Cd3HgS3Te in Pmm2, P substituting for S (site 2 of 3), 1 in 12
functional: r²SCAN
remark: doubtful: the k-mesh, or the interpolation on it, may be too coarse
net spin magnetization integrated over the cell: 0.333 μB
largest atomic spin magnetic moment: 0.063 μB